Calculated properties

manganese platinum germanide MnPt<sub>6</sub>Ge in P4/mmm; r²SCAN; Fermi-level density of states g(E<sub>F</sub>) in the presence of SOC 0.68 per eV per atom
Pt4GeSi3 in Pm; r²SCAN; Fermi-level density of states g(E<sub>F</sub>) in the presence of SOC 0.24 per eV per atom